Simulation summary

DFT-PBEsol run on α-cristobalite SiO2(101) with 2.4 trimethylsilyl-capped oxygen atoms and 2.4 OH groups per nm², band of the symmetric C-H stretch of CH3 bonded to Si (2 modes per cell) at the reacting site before the step O-H* + SiMe3(NMe2) → O-SiMe3* + HNMe2, 1.6 nm² cell (remark: one of several forms of this termination) finished: mean length of the stretching bonds = 1.104 Å